RPBE run on W replacing Mo at the (211) twin in C11b-structured MoSi₂, one solute atom per 0.85 nm² (remark: not checked against measurements) finished: solute segregation energy to the energetically preferred site from a substitutional site in bulk MoSi₂ (negative if bound) = 0.00 eV
DFT-PBEsol run on B substituting for Si at the coincidence interface of tetragonal MoSi₂(110) with N-terminated TiN(111), one solute atom per 0.71 nm², matched at 4:9 surface cells, rotated by 0.1°, TiN strained by 0.9% and 0.6% (remark: not checked against measurements; an idealized interface, with no sites tried inside the TiN; the solute relaxes over 1 Å off that site) finished: solute segregation energy to the energetically preferred site from a substitutional site in bulk MoSi₂ (negative if bound) = -0.65 eV
r2SCAN+rVV10 run on substitutional Sb on a Si site at the tetragonal MoSi₂(110)/bilayer-graphene coincidence interface, substituting on the most open Si site, one solute atom per 0.71 nm², matched at 4:13 surface cells, rotated by 13.9°, graphene strained by 2.1% and 1.8% (remark: not checked against measurements; an idealized interface, with no sites tried inside the graphene) finished: bulk-to-segregation-site energy difference for the solute, substitutional in bulk MoSi₂ as reference (negative = exothermic segregation) = -1.65 eV
RPBE run on S substituting for Si at the coincidence interface of tetragonal MoSi2(110) with bcc Ta(110), one solute atom per 1.06 nm², matched at 3:7 surface cells, rotated by 24.7°, Ta strained by 1.4% and -3.1% (remark: not checked against measurements; an idealized interface, with no sites tried inside the Ta) finished: solute segregation energy to the energetically preferred site from a substitutional site in bulk MoSi₂ (negative if bound) = -0.99 eV